Calculated properties

r²SCAN shifted to the HSE06 gap gives EuLuCuS$_3$ (europium lutetium copper sulfide) (Cmcm) a computed blueshift of the absorption onset from the bandgap of 0.07 eV, a photon energy hν at the 10 per micron onset of direct absorption of 1.71 eV, a direct absorption coefficient at 589 nm of 9.3 per μm and an ideal PCE at 0.5 μm absorber thickness (direct transitions only) of 29.0 %.
r²SCAN+rVV10 shifted to the HSE06 gap predicts that YGaPo$_2$ (R$\bar{3}$m) has a computed blueshift of the absorption onset from the bandgap of 1.33 eV, a photon energy hν at the 10 per micron onset of direct absorption of 2.14 eV, a direct absorption coefficient at 589 nm of 8.8 per μm and an ideal PCE at 0.5 μm absorber thickness (direct transitions only) of 2.3 %.
r²SCAN+rVV10 shifted to the HSE06 gap gives RbNbOI$_4$ (C2) a computed blueshift of the absorption onset from the bandgap of 0.24 eV, a photon energy hν at the 10 per micron onset of direct absorption of 1.99 eV and an ideal PCE at 0.5 μm absorber thickness (direct transitions only) of 23.7 %.
r²SCAN+rVV10 shifted to the HSE06 gap gives Fr$_5$AgSb$_2$ (francium silver antimonide) (R$\bar{3}$m) a computed blueshift of the absorption onset from the bandgap of 0.73 eV, a photon energy hν at the 10 per micron onset of direct absorption of 1.86 eV, a direct absorption coefficient at 589 nm of 21 per μm and an ideal PCE at 0.5 μm absorber thickness (direct transitions only) of 13.4 %.
r²SCAN+U+rVV10 shifted to the HSE06 gap predicts that Li$_3$Tl$_3$CrBr$_8$ (lithium thallium chromium bromide) (C2/m) has a computed blueshift of the absorption onset from the bandgap of 0.02 eV, a photon energy hν at the 10 per micron onset of direct absorption of 4.63 eV, a direct absorption coefficient at 589 nm of 0.00 per μm and an ideal PCE at 0.5 μm absorber thickness (direct transitions only) of 8.0 %.
r²SCAN+rVV10 shifted to the HSE06 gap gives Rb$_2$SeS (Cmcm) a computed blueshift of the absorption onset from the bandgap of 0.44 eV, a photon energy hν at the 10 per micron onset of direct absorption of 5.06 eV, a direct absorption coefficient at 589 nm of 0.34 per μm and an ideal PCE at 0.5 μm absorber thickness (direct transitions only) of 13.5 %.
r²SCAN shifted to the HSE06 gap gives CeZrN$_2$Te (P2$_1$/m) a computed blueshift of the absorption onset from the bandgap of 0.06 eV, a photon energy hν at the 10 per micron onset of direct absorption of 1.77 eV, a direct absorption coefficient at 589 nm of 19 per μm and an ideal PCE at 0.5 μm absorber thickness (direct transitions only) of 30.8 %.
r²SCAN+rVV10 shifted to the HSE06 gap gives Cs$_2$PuCl$_6$ (cesium plutonium chloride) (P$\bar{3}$m1) a computed blueshift of the absorption onset from the bandgap of 0.14 eV, a photon energy hν at the 10 per micron onset of direct absorption of 4.98 eV, a direct absorption coefficient at 589 nm of 0.00 per μm and an ideal PCE at 0.5 μm absorber thickness (direct transitions only) of 4.9 %.
r²SCAN+rVV10 shifted to the HSE06 gap gives GeP2S6 (R3) a computed blueshift of the absorption onset from the bandgap of 0.18 eV, a photon energy hν at the 10 per micron onset of direct absorption of 2.77 eV, a direct absorption coefficient at 589 nm of 4.5 per μm and an ideal PCE at 0.5 μm absorber thickness (direct transitions only) of 20.6 %.
r²SCAN+rVV10 shifted to the HSE06 gap gives CsKNaAs (cesium potassium sodium arsenide) (P$\bar{3}$m1) a computed blueshift of the absorption onset from the bandgap of 0.23 eV, a photon energy hν at the 10 per micron onset of direct absorption of 1.90 eV, a direct absorption coefficient at 589 nm of 33 per μm and an ideal PCE at 0.5 μm absorber thickness (direct transitions only) of 24.0 %.
r²SCAN+rVV10 shifted to the HSE06 gap gives Sb$_3$AsS$_6$ (Cmc2$_1$) a computed blueshift of the absorption onset from the bandgap of 0.13 eV, a photon energy hν at the 10 per micron onset of direct absorption of 2.56 eV, a direct absorption coefficient at 589 nm of 0.00 per μm and an ideal PCE at 0.5 μm absorber thickness (direct transitions only) of 16.6 %.
r²SCAN+rVV10 shifted to the HSE06 gap gives Ga$_2$SnI$_6$ (gallium tin iodide) (R3) a computed blueshift of the absorption onset from the bandgap of 0.09 eV, a photon energy hν at the 10 per micron onset of direct absorption of 3.01 eV, a direct absorption coefficient at 589 nm of 0.00 per μm and an ideal PCE at 0.5 μm absorber thickness (direct transitions only) of 8.1 %.